DFT results

formula, symmetry, method, remark, calculated band-gap energy [eV]
Si7C, Amm2, MS0, -, 0.00
Na3Ba3P2Sb, P-62m, DFT (r2SCAN), -, 1.28
PtGeSi, P-62m, DFT (r2SCAN), doubtful: it relaxed to a cell whose proportions differ from the given one's by over 8%, 0.00
Cs2AgRhCl6, Fm-3m, PBEsol0, -, 3.01